Formula  Symmetry  System  Method  Remark  Result
C2HfN3Ti4  I4mm  -  SevenNet-l3i5 (machine-learned potential)  without LO-TO splitting  highest Γ-point phonon frequency 693 cm^-1
Ni2Pt7  -  (11-20)-oriented slab, around 7 Å thick, {211} surface in the parent cubic setting  DFT-PBEsol  -  density of states within about 0.2 eV of the Fermi energy 1.768 states/eV per atom; electron spin polarization in an energy window around E_F -31.23 %; maximum spin magnetic moment on a single atom 0.864 μ_B
VNi2Si3  P-4m2  Bi substituting for Si (site 1 of 3), 16.7% Bi  DFT-PBEsol  doubtful: the average over energy may be far from the value at the Fermi level itself, and can even change the other way  density of states within about 0.4 eV of the Fermi energy 0.718 states/eV per atom
Ag12AuSn6  R-3  neutral oxygen interstitial (O_i), vs. pure elements, 38 atoms/cell  DFT-PBEsol  -  formation enthalpy 0.30 eV
rutile VO2  P42/mnm  (101) surface, 4.8 Å film  DFT-r2SCAN  -  mean nearest-neighbor separation 1.769 angstrom; distance between the top and bottom atomic planes of the slab 3.802 angstrom; shortest interatomic contact 1.765 angstrom
AsAuBa2  Fm-3m  -  PET-OMat-S (machine-learned potential)  -  B_0 34 GPa
C5Ge3Si6Sn2  Pm  -  DFT (LDA)  -  density of states within about 0.4 eV of the Fermi energy 0.163 states/eV per atom
AgLa4Zn3  P4/mmm  zirconium replacing lanthanum (Zr_La) (next to 4 Ag, 6 La and 4 Zn), 1/16 substitution  DFT-HSE06  -  energy of substitution 0.94 eV
CuLa2Si2  C2/m  -  DFT-PBEsol  -  computed E_g 0.00 eV
N2W  Fd-3m  phosphorus replacing nitrogen (P_N), 1/16 substitution  DFT-r2SCAN  -  energy of substitution 2.17 eV
HgMgS2  Cm  (010) facet, 5.7 Å thick  HISS  -  electron affinity χ 3.09 eV
Pt10PbGeP2  I4/mmm  -  DFT-PBEsol  -  mean atomic volume 15.6 Å3/atom